Calculated properties

According to r2SCAN, CsNb2O4 in Pmm2 has a ρ of 5.62 g/cm^3, an energy relative to competing phases of 17 meV/atom, a crystal binding energy relative to isolated atoms of 6.13 eV/atom and a density of states at the Fermi level of 0.30 per eV per atom.
According to r2SCAN, tetragonal TiVAl6 in #123 has a bulk modulus B of 123 GPa.
According to HSEsol, hexagonal NaCuS in #194 has an E_form of -0.81 eV/atom.
According to r2SCAN, hexagonal BaZn2F6 in #193 has a volume of 15.4 Å³ per atom.
At the r2SCAN level, rhombohedral LiScS2 in #166 shows a magnetization M of 0.00 μ_B/atom.
According to HSE06, monoclinic La2MgPtO6 in #14 has a computed E_g (direct) of 3.90 eV.
According to r2SCAN, MnHg4 in C2/m has a magnetization M of 0.00 μ_B/atom.
At the r2SCAN level, monoclinic Eu2Ti2O7 in #12 shows a ρ of 5.02 g/cm^3, an energy relative to competing phases of 84 meV/atom and a crystal binding energy relative to isolated atoms of 6.32 eV/atom. Measurements on Eu2Ti2O7 (Fd-3m) find a density of 6510 kg/m³.